ZrHfO$_{4}$ (space group Pc), Y replacing Zr, polar orthorhombic phase, Hf and Zr in alternate (001) planes, charge 0, spin 1/2, about C1 symmetry, nucleus: O with 2 Hf at 2.08 to 2.12 Å and 1 Zr at 2.21 Å, 2.71 Å from the atom with the most spin by HSE (remark: a lower, rearranged state exists) → PAW-sphere p spin population of the atom 0.045 electrons
monoclinic HfO2 (space group P21/c), S on O's site next to Sc on Hf's site, charge 0, spin 1/2, on the O site with 3 Hf at a mean 2.08 Å, about C1 symmetry, nucleus: O with 3 Hf at 2.08 to 2.15 Å, 2.99 Å from the atom with the most spin by HSE (remark: this charge is never the stable one) → PAW-sphere p spin population of the atom 0.020 electrons
beta-Ga2O3 (space group C2/m), Ca on Ga's site next to interstitial H, charge +1, spin 1/2, on the Ga site with 6 O at a mean 2.00 Å, about C1 symmetry, nucleus: O with 3 Ga at 1.86 to 1.95 Å, 2.77 Å from the atom with the most spin by HSE → PAW-sphere p spin population of the atom 0.034 electrons
corundum (Al$_{2}$O$_{3}$), Zn replacing Al neighboring C replacing O, charge -1, spin 1, about C1 symmetry, nucleus: O with 3 Al at 1.82 to 1.93 Å and 1 Zn at 1.96 Å, 2.88 Å from the atom with the most spin by HSE → PAW-sphere p spin population of the atom 0.027 electrons